Simulation summary

When F-43m SiC(110) on R-3 BaSnF6(11-20) is calculated with r2SCAN+rVV10, the interface separation energy is 1.78 J/m2, the shortest distance across the interface is 1.63 Å and the interface dipole potential is 1.00 eV. We ran r2SCAN+rVV10 on Ag(110) on SrP(10-10) (remark: this method failed a lab check: work of separation) and found that its interface separation energy is 1.55 J/m2. We ran r2SCAN+rVV10 on Ti(10-11) on ZrRh₃(100) and found that its interface separation energy is 6.23 J/m2, its shortest distance across the interface is 2.38 Å and its Φ(Ti) − Φ(ZrRh₃) is -0.69 eV. When HfSiO₄(101) on InSb(110) is calculated with r2SCAN+rVV10, the interface separation energy is 0.47 J/m2, the shortest distance across the interface is 2.38 Å and the interface dipole potential is -0.52 eV. When I4/mcm CuAl2(101) on Fd-3m Si(100) is calculated with r2SCAN+rVV10 (remark: this method failed a lab check: work of separation), the interface separation energy is 1.87 J/m2. We ran r2SCAN+rVV10 on the rhenium diboride-type ReB₂(11−20)/Pt(111) interface and found that its work of interfacial separation per unit area is 4.99 J/m2, its effective work of adhesion min(W_sep, 2γ_metal) is 4.20 J/m2, its wetting angle is 0 deg and its equilibrium interfacial distance d_0 is 1.85 Å. We ran r2SCAN+rVV10 on PtAl(100) on SrY₂O₄(001) (remark: this method failed a lab check: work of separation) and found that its interface separation energy is 1.58 J/m2. We ran r2SCAN+rVV10 on BL VCl₃ and found that its separation work is 0.205 J/m2, its tangential interface stiffness (K_t) is 11.3 GPa/nm and its interlayer distance between facing atomic planes is 3.062 Å. When HfSi₂(010) on AgCuS(010) is calculated with r2SCAN+rVV10 (remark: this method failed a lab check: work of separation), the interface separation energy is 2.19 J/m2. When Pnma PtGe(011) on Fm-3m Ag(100) is calculated with r2SCAN+rVV10, the interface separation energy is 1.83 J/m2, the shortest distance across the interface is 2.47 Å and the Φ(PtGe) − Φ(Ag) is 0.52 eV. When LaNi₂(100) on Y₂Si₂O₇(110) is calculated with r2SCAN+rVV10 (remark: this method failed a lab check: work of separation), the interface separation energy is 1.17 J/m2. When Cmcm ZrSi2(010) on I-42d ZnGeAs2(100) is calculated with r2SCAN+rVV10 (remark: this method failed a lab check: work of separation), the interface separation energy is 2.15 J/m2. We ran r2SCAN+rVV10 on Zr₃O(10-11) on Zr₂Si(211) and found that its interface separation energy is 3.05 J/m2, its shortest distance across the interface is 2.08 Å and its Φ(Zr₃O) − Φ(Zr₂Si) is -0.34 eV. When TaMoN(001) on Ra(110) is calculated with r2SCAN+rVV10, the interface separation energy is 0.94 J/m2, the shortest distance across the interface is 2.90 Å and the Φ(TaMoN) − Φ(Ra) is 0.45 eV. We ran r2SCAN+rVV10 on P-6m2 MoP(10-11) on P-3m1 La2O3(01-11) (remark: this method failed a lab check: work of separation) and found that its interface separation energy is 1.36 J/m2. When PdCoO₂(0001) on AgInO₂(01-12) is calculated with r2SCAN+rVV10 (remark: this method failed a lab check: work of separation), the interface separation energy is 2.42 J/m2. When ZrRu(110) on YF₃(111) is calculated with r2SCAN+rVV10 (remark: this method failed a lab check: work of separation), the interface separation energy is 1.29 J/m2. We ran r2SCAN+rVV10 on As₂Te₃(100) on CaF₂(111) and found that its interface separation energy is 0.18 J/m2, its shortest distance across the interface is 3.07 Å and its interface dipole potential is -0.08 eV. We ran r2SCAN+rVV10 on Pm-3m Sr3SnO(111) on P3121 BiPO4(0001) (remark: this method failed a lab check: work of separation) and found that its interface separation energy is 2.85 J/m2. When ZnO₂H₂(010) on RuGa₂(010) is calculated with r2SCAN+rVV10, the interface separation energy is 1.32 J/m2, the shortest distance across the interface is 1.98 Å and the interface dipole potential is -0.39 eV. When InN(10-10) on La₂SiO₅(010) is calculated with r2SCAN+rVV10, the interface separation energy is 0.91 J/m2, the shortest distance across the interface is 2.22 Å and the interface dipole potential is 1.13 eV. We ran r2SCAN+rVV10 on CaSb₂O₆(11-20) on SnO₂(100) and found that its interface separation energy is 1.56 J/m2, its shortest distance across the interface is 1.95 Å and its interface dipole potential is -0.21 eV. We ran r2SCAN+rVV10 on Te₄O₉(0001) on hexagonal BN(0001) and found that its interface separation energy is 0.34 J/m2, its shortest distance across the interface is 3.08 Å and its interface dipole potential is 0.19 eV. We ran r2SCAN+rVV10 on I4/m Nb5Se4(100) on Fm-3m PbSe(110) (remark: this method failed a lab check: work of separation) and found that its interface separation energy is 0.51 J/m2.